{"compound": "BaIrZn2Ge", "space_group": "P4/mmm", "method": "r2SCAN", "real dielectric function ε_1(633 nm)": 8.0, "ε_2 at 633 nm": 10}
{"compound": "Co4 Fe3 Ti1", "space_group": "Pmmm, #47", "method": "r2SCAN", "real dielectric function ε_1(633 nm)": 6.0, "ε_2 at 633 nm": 27}
{"compound": "HfCuAg", "space_group": "P4/nmm", "method": "r2SCAN", "real dielectric function ε_1(633 nm)": 4.8, "ε_2 at 633 nm": 23}
{"compound": "Sc3S2", "space_group": "R-3m", "method": "r2SCAN", "real dielectric function ε_1(633 nm)": -6.4, "ε_2 at 633 nm": 10}
{"compound": "Ir1 Rh1 Sc2", "space_group": "P4/mmm, #123", "method": "r2SCAN", "real dielectric function ε_1(633 nm)": -8.0, "ε_2 at 633 nm": 11}
{"compound": "AuInGa2", "space_group": "R3m", "method": "r2SCAN", "real dielectric function ε_1(633 nm)": -27, "ε_2 at 633 nm": 20}
{"compound": "Ag7 In2 Mg1 Sn2", "space_group": "I4/mmm, #139", "method": "r2SCAN", "real dielectric function ε_1(633 nm)": -23, "ε_2 at 633 nm": 15}
{"compound": "Ag1 Mn1 Sc2", "space_group": "P4/mmm, #123", "method": "r2SCAN", "real dielectric function ε_1(633 nm)": -3.1, "ε_2 at 633 nm": 10}
{"compound": "As2 Ga1 Ni8", "space_group": "C2/m, #12", "method": "r2SCAN", "real dielectric function ε_1(633 nm)": -5.3, "ε_2 at 633 nm": 20}
{"compound": "Ag1 Au1 Bi1 Pd1", "space_group": "F-43m, #216", "method": "r2SCAN", "real dielectric function ε_1(633 nm)": 0.99, "ε_2 at 633 nm": 39}
{"compound": "Sc1 Zr2", "space_group": "C2/m, #12", "method": "r2SCAN", "real dielectric function ε_1(633 nm)": -2.0, "ε_2 at 633 nm": 28}
{"compound": "HfPd4Zn3", "space_group": "Pmma", "method": "r2SCAN", "real dielectric function ε_1(633 nm)": -3.3, "ε_2 at 633 nm": 14}
{"compound": "Ag1 Ga3", "space_group": "Pmm2, #25", "method": "r2SCAN", "real dielectric function ε_1(633 nm)": -29, "ε_2 at 633 nm": 40}
{"compound": "PuPd", "space_group": "Pnma", "method": "r2SCAN", "real dielectric function ε_1(633 nm)": -0.99, "ε_2 at 633 nm": 19}
{"compound": "Y6Ir5", "space_group": "Immm", "method": "r2SCAN", "real dielectric function ε_1(633 nm)": -5.7, "ε_2 at 633 nm": 9.8}
{"compound": "Bi1 Ca6 O8", "space_group": "Fm-3m, #225", "method": "r2SCAN", "real dielectric function ε_1(633 nm)": 3.7, "ε_2 at 633 nm": 0.03}